| compound | system | theory | remark | result |
|---|---|---|---|---|
| In-Ga-O in the amorphous phase (In:Ga at. ratio 1:2) | Ga atom (with a share of the trapped electrons; neighbours O at 1.90, 1.91 and 1.92 Å; nearest metal In at 2.68 Å; 2.62 Å from the defect) at an O vacancy holding one H (charge -1; as H on metal; the missing O was bonded to 3 Ga; nearest metals Ga at 2.0 Å, Ga at 2.0 Å, Ga at 2.6 Å, In at 3.2 Å and Ga at 3.3 Å) | HSE06 on r2SCAN geometries | such values missed their lab check; a learned potential made the glass; metals trap two of the electrons, and in HSE06 such forms are almost never as stable as charge +1 | ⁷¹Ga QCC (C_Q) -12.5 MHz; electric-field-gradient (EFG) asymmetry η 0.31 |
| Ga-Zn-O in the amorphous phase (Ga:Zn at. ratio 2:1) | Ga atom (neighbours O at 1.82, 1.87 and 1.89 Å; H at 1.59 Å; nearest metal Zn at 2.95 Å; 1.59 Å from the defect) at an O vacancy holding one H (charge +1; as H on metal; the missing O was bonded to 2 Ga and 1 Zn; nearest metals Ga at 1.9 Å, Zn at 2.0 Å, Ga at 2.5 Å, Ga at 2.5 Å and Zn at 3.5 Å) | r²SCAN | such values missed their lab check; a learned potential made the glass; includes a lasting rearrangement of the glass | ⁷¹Ga QCC (C_Q) -12.9 MHz; electric-field-gradient (EFG) asymmetry η 0.67 |
| Ga-Zn-O in the amorphous phase (Ga:Zn at. ratio 5:1) | Ga atom (bonded to 4 O; to 5 O without the defect; 2.13 Å from the defect) at an O vacancy holding one H (charge +1; as H on metal; the missing O was bonded to 3 Ga; nearest metals Ga at 1.9 Å, Ga at 2.0 Å, Ga at 2.1 Å, Ga at 3.0 Å and Ga at 3.5 Å) | r²SCAN | such values missed their lab check; a learned potential made the glass | ⁷¹Ga QCC (C_Q) -21.9 MHz; electric-field-gradient (EFG) asymmetry η 0.69 |
| Ga2O3 in the amorphous state | Ga atom (bonded to 4 O; 3.95 Å from the defect) at interstitial H (charge -1; as a hydroxyl; nearest metals Ga at 2.4 Å, Ga at 2.4 Å, Ga at 2.5 Å, Ga at 3.0 Å and Ga at 3.2 Å) | LAK on r2SCAN geometries | such values missed their lab check; a learned potential made the glass; metals trap two of the electrons | ⁷¹Ga QCC (C_Q) 20.5 MHz |
| In-Ga-O in the amorphous phase (In:Ga at. ratio 1:5) | Ga atom (bonded to 4 O and 1 H; to 4 O without the defect; 1.76 Å from the defect) at an O vacancy holding one H (charge +1; as H on metal; the missing O was bonded to 3 Ga; nearest metals Ga at 1.8 Å, Ga at 1.9 Å, Ga at 2.2 Å, Ga at 3.6 Å and Ga at 3.8 Å) | HSE06 on r2SCAN geometries | such values missed their lab check; a learned potential made the glass | ⁷¹Ga QCC (C_Q) -20.4 MHz |
| amorphous 1:4:1 indium-gallium-zinc oxide | Ga atom (bonded to 4 O; 3.33 Å from the defect) at an O vacancy holding two H (charge 0; as two H on metals; the missing O was bonded to 3 Ga and 1 Zn; nearest metals Ga at 1.7 Å, Ga at 2.0 Å, Ga at 2.4 Å, Zn at 2.7 Å and Ga at 3.5 Å) | r²SCAN | such values missed their lab check; a learned potential made the glass | ⁷¹Ga QCC (C_Q) 10.9 MHz; electric-field-gradient (EFG) asymmetry η 0.65 |
| Ga-Zn-O in the amorphous phase (Ga:Zn at. ratio 1:1) | Ga atom (bonded to 4 O at 1.82 to 1.97 Å), pristine structure from quench run 7 | r²SCAN | such values missed their lab check; a learned potential made the glass | ⁷¹Ga QCC (C_Q) 22.7 MHz; electric-field-gradient (EFG) asymmetry η 0.60 |
| amorphous In-Ga-Zn oxide (In:Ga:Zn = 2:3:1) | Ga atom (bonded to 4 O; 2.76 Å from the defect) at interstitial H (charge +1; as a hydroxyl; nearest metals Ga at 2.6 Å, Ga at 2.6 Å, In at 2.7 Å, Zn at 2.8 Å and Ga at 2.8 Å) | LAK on r2SCAN geometries | such values missed their lab check; a learned potential made the glass; includes a lasting rearrangement of the glass | ⁷¹Ga QCC (C_Q) 18.5 MHz |
| amorphous 1:3:6 indium-gallium-zinc oxide | Ga atom (bonded to 4 O; 3.26 Å from the defect) at an O vacancy (charge +2; the missing O was bonded to 2 Ga and 1 Zn; nearest metals Ga at 1.6 Å, Ga at 2.0 Å, Zn at 2.4 Å, Ga at 3.3 Å and Zn at 3.3 Å) | r²SCAN | such values missed their lab check; a learned potential made the glass; includes a lasting rearrangement of the glass; the sign means little, as η is near 1 | ⁷¹Ga QCC (C_Q) 15.6 MHz; electric-field-gradient (EFG) asymmetry η 0.98 |
| In-Ga-O in the amorphous phase (In:Ga at. ratio 2:1) | Ga atom (bonded to 4 O; to 5 O without the defect; 2.18 Å from the defect) at an O vacancy (charge 0; the missing O was bonded to 2 In and 1 Ga; nearest metals In at 1.9 Å, In at 2.1 Å, Ga at 2.2 Å, In at 3.6 Å and In at 3.6 Å) | r²SCAN | such values missed their lab check; a learned potential made the glass; it may ionize in a larger cell | ⁷¹Ga QCC (C_Q) 21.5 MHz; electric-field-gradient (EFG) asymmetry η 0.38 |